Formula & Space group & Case & Method & Remark & Result \\
\hline
gas-phase reaction TaCl4(NHiPr) → TaHCl4 + HN=CMe2 & - & - & PBE0-D3(BJ) & not checked against measurements; the saddle lies below the separated products & activation enthalpy at 298 K (one step) 153.8 kJ/mol; activation entropy at 298 K and 1 bar (one step) -11 J/(mol K) \\
a-InGaO (In:Ga = 1:1) & - & O atom (bonded to 2 In and 2 Ga at 1.91 to 2.29 Å), no defects, quench #1 & LAK on r2SCAN geometries & such values missed their lab check; a learned potential made the glass & quadrupole coupling C_Q of ¹⁷O -2.63 MHz \\
cleavage of the Y-O bond in Y(OH)2(H2O)-OSi(OH)3 (a model cluster for Y silicate) by aqueous HF & - & pathway with the entering group first bound to the metal, at 1 M etchant with 3 more explicit waters & LC-ωPBE-D3(BJ)/SMD//B3LYP-D4 & this method missed its lab check; the change with temperature is unreliable; the metal has fewer neighbors than in many solids, so may react far more easily than its film; the metal may hold too few waters; ωB97M-V's barriers on metals are below measured ones; forms with a further bridge, which can be much lower, were left out & log10 of the Eyring rate per bond in s⁻¹ (80 °C, 1 mol/L of etchant) 6.3 \\
a rearranged form of hydroxylated hexagonal La2O3(0001), with OH, after adsorbing 1.7 HF per nm² & - & 1.20 nm² cell & r2SCAN+rVV10 & a rebuilt layer, which a real surface needn't reach & mean Bader charge before the modification (lifted surface O bonded to 1 H of the added atoms) -1.38 e; mean Bader charge after the modification (lifted surface O bonded to 1 H of the added atoms) -1.30 e; mean length of the intact back bonds to La before the modification (lifted surface O bonded to 1 H of the added atoms) 2.357 Å; mean length of the intact back bonds to La after the modification (lifted surface O bonded to 1 H of the added atoms) 2.599 Å \\
IrAl & Pm-3m & randomly placed Ir atoms on Al sites, 6% of Al sites, equivalent to 2.8 per 100 total lattice sites & DFT-PBEsol & a cell changed shape, which a film might not allow & typical distance from Al to the nearest Al 2.93 Å; typical distance from Al to the nearest Ir 2.54 Å; typical distance from Ir to the nearest Ir 2.91 Å \\
[MnF3(OH)(H2O)2]²⁻ dissolved in water & - & octahedral, S = 5/2 & ωB97M-V/SMD//B3LYP-D4 with 12 explicit outer waters & - & total intrinsic atomic orbital charge on the outer waters -0.68 e \\
gas-phase reaction Sc(hmds)3 → Sc(hmds)2 + hmds & - & hmds: bis(trimethylsilyl)amido & PBE0-D3(BJ) & not checked against measurements & bond dissociation enthalpy at 298 K 464.8 kJ/mol; reaction entropy at 298 K and 1 bar 255 J/(mol K) \\
amorphous SiO2 with 4.1 OH per nm² & - & reaction CF3C2H4SH → C3H4F3S* + H* (by S-H scission, opening one of the surface's Si-O bonds), 1.45 nm² cell & ωB97M-V//r2SCAN+rVV10 & r2SCAN+rVV10 missed its lab check on barriers; a lower path may exist; one patch of a glass that a learned potential made; the slab has a lower form & activation barrier (from the adsorbed state) 1.79 eV; transition-state energy (relative to the separated reactants) 0.96 eV \\
an isolated pair of neutral Ru and Ba atoms & - & lowest electronic state found, classical scattering by the repulsive part of the potential, by centre-of-mass energy & scalar-relativistic CCSD(T) & not checked against measurements & momentum-transfer cross section (at 100 eV) 5.19 Å²; momentum-transfer cross section (at 300 eV) 3.49 Å² \\
gas-phase ion-pair formation e⁻ + AlH2(vinyl) → AlH(vinyl)⁺ + H⁻ + e⁻ & - & - & ωB97M-V//ωB97X-D3(BJ) & not checked against measurements & thermochemical threshold energy at 0 K 9.43 eV \\
wurtzite GaN co-doped with Mg (8.33% of cation sites) and Hf (8.33% of cation sites) & - & film orientation (0001), 0% biaxial strain, single quasi-random Ga40Mg4Hf4N48 supercell, mono-domain & r2SCAN+rVV10 & not checked against measurements & piezoelectric constant e33 1.25 C/m²; piezoelectric constant e31 -0.50 C/m²; piezoelectric constant e15 -0.30 C/m²; piezoelectric constant e31,f of a clamped film -0.91 C/m² \\
Ru(0001), with a quarter layer of O in hcp hollows (2×2) & - & O atom (bonded to 2 H, and to Ru of the surface) of intact adsorbed H2O, coverage 0.99 per nm² & r2SCAN+rVV10 & - & bond length O-H 0.97 Å; bond length O-Ru (to the surface) 2.24 Å; height above the adsorbate-free surface's top heavy atom 1.0 Å \\
aqueous [RuF5(H2O)]⁻ & - & octahedral, triplet & ωB97M-V/SMD//B3LYP-D4 with 12 explicit outer waters & - & total intrinsic atomic orbital charge on the outer waters -0.03 e \\
clean Mo(110) compared with amorphous SiO2 with an OH density of 4.1 nm⁻² & - & initial uptake of Mo(C6H6)2 after the inhibitor bis(dimethylamino)dimethylsilane (100 Pa; a layer with a one-molecule gap in each cell wherever it stays), precursor pressure of 10 Pa & transition-state theory on rev-vdW-DF2//r2SCAN+rVV10 (no better than guessing on published processes) & this method missed its lab check on sticking probabilities; first steps on ideal surfaces, not a film's selectivity; one patch of a glass that a learned potential made; the slab has a lower form; this approach missed its lab check on selectivity; uptake on Mo(110) may be too high; uptake on SiO2 is rough & log10 of the uptake rate on Mo(110) over that on SiO2 (150 °C) 20.1; log10 of the uptake rate on Mo(110) over that on SiO2 (250 °C) 17.2 \\
H at an interstitial site in amorphous In-Zn oxide (In:Zn = 1:2 at. ratio) & - & - & HISS & a learned potential made the glass; not checked against measurements & standard deviation over samples of the transition level (+1/-1, between each charge's most stable site, counting only the hydride at -1) 0.11 eV \\
adsorbate layer of CH3O on Si-terminated C54-type TiSi2(111) & - & surface cell area 1.36 nm² & optB88-vdW//rev-vdW-DF2 & not checked against measurements; the surface itself rearranges & mean formation energy per adsorbate (2.9 per nm², against CH4(g), H2O(g) and H2(g)) -0.17 eV; mean formation energy per adsorbate (5.9 per nm², against CH4(g), H2O(g) and H2(g)) -0.15 eV; mean formation energy per adsorbate (7.3 per nm², against CH4(g), H2O(g) and H2(g)) -0.10 eV; mean formation energy per adsorbate (8.1 per nm², against CH4(g), H2O(g) and H2(g)) -0.08 eV; mean formation energy per adsorbate (8.8 per nm², against CH4(g), H2O(g) and H2(g)) -0.06 eV \\